Calculated properties

PET-MAD-S 1.6+D3(BJ) (machine-learned potential) run on SnHfCd2Cu4S8 in Amm2, ε_[100] = +1.6%, uniaxial finished: cell volume per atom = 21 A^3/atom
PBEsol+D3(BJ) run on Zn7HgS7Se in P3m1 finished: cell volume per atom = 20 A^3/atom